Computed values

RuMoNb₆ (Pmmm) was studied in r2SCAN, where its calculated bandgap equals 0.0 eV.